First-principles data

KFeSiO4 [Cc]
functional: r2SCAN+U
computed E_gap: 3.45 eV

Cu10MnPd(PO4)4 [P1]
functional: r²SCAN
density ρ: 5.12 g/cm³
decomposition energy (negative if stable): 159 meV atom⁻¹
cohesive energy of the solid: 4.59 eV/atom

TlInTeO6 [P42nm]
functional: r2SCAN+rVV10
modulus of rigidity: 53 GPa
Young's modulus E: 144 GPa

Mn2CrSbO6 [R32], (10-17) surface
functional: r2SCAN+U
surface energy γ: 1.09 J/m²

Li6PbZnF12 [R-3]
functional: r2SCAN+rVV10
density ρ: 4.06 g/cm³
decomposition energy (negative if stable): 82 meV atom⁻¹
cohesive energy of the solid: 4.03 eV/atom

GdTa3O9 [P21/m], interstitial Ag
functional: r²SCAN
remark: may include the filling of a band
binding energy of a single interstitial Ag atom: -2.77 eV

Ti2Si [P63/mmc]
functional: r²SCAN
modulus of rigidity: 94 GPa
Young's modulus E: 233 GPa

Sc3PdCu [P4/nmm], point defect H_{i}
functional: r²SCAN
net cell magnetic moment change ΔM for one added H atom: 1.55 Bohr magnetons